First-principles data

Q: What does ωB97M-V/SMD//B3LYP-D4 give for the wet-etch step in which aqueous HF2⁻ breaks the Si-O bond of the SiO2 cluster model Si(OSiH3)F2-OSiH3 (no additional explicit H2O molecules, 1 mol/L etchant, associative route) (remark: this method missed its lab check; with so few waters the barrier may be far off)?
A: The ΔG‡(25 °C, largest rise from reactants or any earlier minimum) is 67.9 kJ/mol, the base-10 logarithm of the per-bond Eyring rate in s⁻¹ at 25 °C and an etchant concentration of 1 mol L⁻¹ is 0.9 and the log10 of the bimolecular Eyring rate constant per bond (L mol⁻¹ s⁻¹, 25 °C, dilute limit) is 3.3.